DFT results

Calculations on an O atom (bonded to 1 In and 2 Ga; 1.80 Å from the defect) at an O vacancy holding one H (charge -1; as H on metal; the missing O was bonded to 2 In and 1 Ga; nearest metals Ga at 1.6 Å, In at 2.1 Å, In at 2.7 Å, Ga at 3.5 Å and Ga at 3.6 Å) in amorphous InGaZnO4 quenched at 270 K/ps with r2SCAN (remark: such values missed their lab check; a learned potential made the glass; it may ionize in a larger cell; metals trap two of the electrons, and in HSE06 such forms are almost never as stable as charge +1) yield a quadrupole coupling C_Q of ¹⁷O of -4.55 MHz and a field-gradient asymmetry η of 0.81.